SrSi₂ (space group P6₃/mmc) / DFT (r2SCAN) (remark: doubtful) / c-axis Drude plasma frequency: 3.798 eV
Mg2Zn3Te5 (space group R3m) / MACE-MPA-0 (machine-learned potential) / E_form: -0.65 eV/atom
Y2Sc2Si2N (space group I4/mmm) / hybrid DFT (HSE06) / calculated bandgap: 0.00 eV
wurtzite GaN (space group P63mc), +2.4% uniaxial strain along [11-20] / hybrid DFT (HSE06) / calculated minimum direct band gap: 3.101 eV / E(ε) − E(0): 6.210 meV per atom / applied uniaxial stress (σ > 0 for tension): 7.138 GPa; vs experiment: unstrained GaN (hexagonal, P63mc): band gap = 3.4 eV